Simulation summary

* rhombohedral platinum sesquisulfide (R-3m): r2SCAN+rVV10+SOC density of states within about 0.4 eV of the Fermi energy 0.244 states/eV per atom